[ωB97M-V//ωB97X-D3(BJ)] the gas-phase dissociative ionization e⁻ + Ga(OAc)3 → Ga(OAc)2 + OAc⁺ (rearranged) + 2 e⁻ (remark: not checked against measurements): reaction threshold energy from thermochemistry at 0 K = 12.27 eV
[DD-PBE0 on HSE06 geometries] monoclinic HfO2 [P21/c], vacancy of Hf next to a vacancy of O, charge -3, spin 1/2, on the O site with 3 Hf at a mean 2.08 Å, about C1 symmetry, nucleus: O with 4 Hf at 2.15 to 2.23 Å, 2.23 Å from the atom with the most spin (remark: the sign means little, as η is near 1): ¹⁷O quadrupolar coupling constant CQ = -0.63 MHz
[r2SCAN] alpha-quartz SiO2, Sn-vacancy pair (Sn(Si)–V(O)), net spin 0 μB at charge 0 and 1 μB at charge -1 (remark: such values missed their lab check): reorganization energy in charge state 0, from the optimized geometry of charge state -1 = 1.61 eV, Huang-Rhys parameter for charge state 0, from the relaxed geometry of charge state -1 = 71, effective phonon frequency ħΩ for charge state 0 in the 0/-1 configuration coordinate diagram = 19 meV, effective phonon frequency ħΩ for charge state -1 in the 0/-1 configuration coordinate diagram = 21 meV, emission FWHM at 0 K for hole capture in charge state -1 = 0.58 eV
[PBEsol ΔSCF on r2SCAN geometries] rutile (TiO2), F-F pair (F(O)–F(O)), charge +2, atom: F with 3 Ti at 2.11 Å and 3 O at 2.54 to 2.74 Å, part of the defect (remark: such values missed their lab check, which had only other elements): F 1s BE shift referenced to the fluorine-on-oxygen defect with charge +1 = -0.03 eV
[rev-vdW-DF2 on r2SCAN+rVV10 geometries] one Zr atom adsorbed on free-standing monolayer h-BN perforated by a six-atom (one-ring) hole (remark: the same calculation in r2SCAN+rVV10 missed its lab check): binding energy at the most stable site, relative to the free atom (positive = bound) = 8.24 eV, energy relative to an adatom on the pristine sheet at its deepest site = -7.16 eV
[r2SCAN+rVV10] one Bi atom on free-standing graphene with a divacancy whose 4 rim atoms each carry one H, where it lands: Bader charge of Bi = 0.34 e, μ_Bi (Hirshfeld) = 1.07 Bohr magnetons, total spin moment M_tot = 1 Bohr magnetons, minimum Bi–C distance = 2.42 Å
[r2SCAN] 4H-SiC, Ni interstitial defect (Ni(i)), in its lowest form at each charge (remark: not checked against measurements): lowest principal value of the defect elastic dipole, q = +2, Fermi energy at the valence-band maximum (expansion positive) = 3.0 eV, intermediate principal value of the elastic dipole tensor (positive = expansive) for charge state +2, Fermi level at the VBM = 15.2 eV, highest principal component of the elastic dipole tensor, P_max (charge state +2, Fermi level at the valence band maximum, positive for expansion of the host) = 15.2 eV
[r2SCAN ΔSCF on r2SCAN+rVV10 geometries] bare Ru(0001), N atom (bonded to 2 C and Ti, and to Ru of the surface; one of 3 alike) of intact adsorbed Ti(NMe2)4, coverage 0.99 per nm² (remark: its lab check passed, but had no case like this): N 1s core-level binding energy (CLBE, Fermi-level reference, aligned to one measured peak) = 398.65 eV
[r2SCAN+rVV10] Si2H6 adsorbed on TiN(111), with a full layer of NH in the places of the next N, coverage 1.08 per nm², intact (remark: not checked against measurements; an idealized termination): adsorption energy, negative when adsorption is favourable = -0.31 eV
[CCSD(T)//ωB97X-D3(BJ)] abstraction TiBr4(g) + H(g) → TiBr3(g) + HBr(g) (remark: the same calculation in ωB97M-V missed its lab check on transition metals' reaction enthalpies): ΔrH(298 K) = -52.5 kJ mol⁻¹
[scalar-relativistic r2SCAN] Sc–Zn pair (neutral atoms, isolated), lowest electronic state found, positive if the Zn end is positive: dipole moment function μ(R) at R = 1.1 Å = -6.04 D, dipole moment function μ(R) at R = 1.2 Å = -6.05 D, dipole moment function μ(R) at R = 1.3 Å = -4.98 D, dipole moment function μ(R) at R = 1.4 Å = -3.64 D, dipole moment function μ(R) at R = 1.5 Å = -2.50 D, dipole moment function μ(R) at R = 1.6 Å = -1.41 D
[ωB97X-D3(BJ)] activated complex in the gas-phase reaction between CH3CH2SH and SiF(OSiH3)3 yielding HF and Si(OSiH3)3(SCH2CH3), singlet path; second reactant: a molecular model of a fluoride; surface modeled: silica: forming Si–S bond length = 2.25 Å, MBO of the forming Si–S bond = 0.80
[binary-encounter-Bethe (BEB) theory on Hartree-Fock orbitals with an ωB97M-V threshold] gaseous AlH2(SH), name: dihydrido(sulfanyl)aluminium (remark: not checked against measurements): total cross section for ionization by electron impact at 12 eV = 0.358 Å², total cross section for ionization by electron impact at 15 eV = 1.63 Å², total cross section for ionization by electron impact at 20 eV = 3.84 Å², total cross section for ionization by electron impact at 30 eV = 6.37 Å², total cross section for ionization by electron impact at 50 eV = 7.86 Å², total cross section for ionization by electron impact at 70 eV = 7.84 Å²
[ωB97M-V/SMD//B3LYP-D4 with 12 explicit outer waters] [CrO2F3(OH)]²⁻ dissolved in water, octahedral, singlet: combined IAO charge of all outer-sphere H2O molecules = -0.32 e
[BEEF-vdW on rescaled rev-vdW-DF2 geometries] one platinum atom incorporated in delta-phase Ni2Si at the nickel lattice site 3.8 Å below the (100) surface terminated by nickel, axes b < a < c (remark: the same calculation in rev-vdW-DF2 missed its lab check on pure metals; the clean slab may be magnetic): substitution energy ΔE_sub (Pt source: solid Pt, Ni sink: bulk ferromagnetic Ni) = 0.07 eV
[ωB97M-V/C-PCM//B3LYP-D4] the aqueous oxidation of the Ge-Si bond of Ge(SiH3)(OH)2-SiH3 (a cluster model of SiGe) by H2O2 with F⁻, 3 further explicit waters, etchant at 1 mol/L, its parts already together, multistep oxidation (remark: this method missed its lab check; no saddle was found, so a constrained structure stands in for it): ΔG of TS1 for Si-F bond formation at 25 °C with respect to the separate reactants = 39.4 kJ mol⁻¹
[r2SCAN] amorphous In-Ga-Zn-O (In:Ga:Zn = 3:1:1), O atom (bonded to 2 In and 1 Zn; 3.42 Å from the defect) at interstitial H (charge -1; as H on metal; nearest metals In at 1.9 Å, In at 2.1 Å, In at 2.9 Å, In at 3.2 Å and In at 3.7 Å) (remark: such values missed their lab check; a learned potential made the glass; usually not the lowest form at this charge; includes a lasting rearrangement of the glass): ¹⁷O NMR quadrupolar coupling parameter C_Q = -4.79 MHz, η (EFG) = 0.80
[rev-vdW-DF2] AlH2F(ads) → AlH2(ads) + F(ads) on Al-terminated RuAl(100) (remark: this method puts whole depositions too far uphill): surface reaction energy ΔE, each adsorbate in its own cell = 0.30 eV
[ωB97X-D3(BJ)] reactant complex of the gas-phase oxidative addition Rh(Me-amd)(CO) + H2O → RhH(Me-amd)(OH)(CO), singlet; Me-amd: N,N'-dimethylacetamidinate: interatomic distance R(O-H) for the bond cleaved during the reaction = 0.97 Å, Mayer bond order (MBO) of the O–H bond cleaved during the reaction = 0.96, Rh-O bond distance (bond that forms during the reaction) = 2.19 Å, rhodium-oxygen bond order from Mayer analysis for the bond that the reaction forms = 0.28, Rh-H bond distance (bond that forms during the reaction) = 2.63 Å, rhodium-hydrogen bond order from Mayer analysis for the bond that the reaction forms = 0.00
[r2SCAN] ZnO:Sc (P63mc, [Sc] = 2.6×10²¹ cm⁻³, 6.25% of Zn sites), periodic array of neutral dopants, at the undoped r2SCAN lattice, no spin-orbit coupling (remark: not checked against measurements): no. of mobile electrons per dopant atom = 1
[r2SCAN] amorphous In-Ga-Zn-O (In:Ga:Zn = 5:1:6), O atom (bonded to 2 In and 2 Zn; 3.42 Å from the defect) at an O vacancy holding one H (charge -1; as H on metal; the missing O was bonded to 2 In and 2 Zn; nearest metals In at 1.6 Å, In at 1.9 Å, In at 2.5 Å, Zn at 2.5 Å and Zn at 2.8 Å) (remark: such values missed their lab check; a learned potential made the glass; it may ionize in a larger cell; metals trap two of the electrons, and in HSE06 such forms are almost never as stable as charge +1; includes a lasting rearrangement of the glass): ¹⁷O NMR quadrupolar coupling parameter C_Q = 3.81 MHz, η (EFG) = 0.33
[r2SCAN-D4//ωB97X-D3(BJ)] gas-phase dissociation ScMe2(OH) → ScMe2 + OH (remark: not checked against measurements): D_0 = 5.36 eV
[r2SCAN] HfZrO4 [Pc, #7], vacancy-vacancy pair (V(O)–V(O)), polar orthorhombic phase, Hf and Zr in alternate (001) planes, charge 0, on the O site with 2 Hf at 2.12 to 2.24 Å and 2 Zr at 2.15 to 2.26 Å, atom: Zr with 5 O at 2.03 to 2.24 Å, 2.1 Å from the defect (remark: the vacancy's electrons may be shared out unevenly): ground-state q_Bader(Zr) = 1.87 e, shift in the QTAIM atomic charge of Zr from its value in the defect-free crystal = -0.80 e
[r2SCAN-D4//ωB97X-D3(BJ)] gaseous EtCp⁺, triplet, cation of: ethylcyclopentadienyl radical (remark: the singlet is spin-contaminated, so the true gap may differ much; a ground state's spin is unsure): triplet-to-singlet electronic energy change = 0.07 eV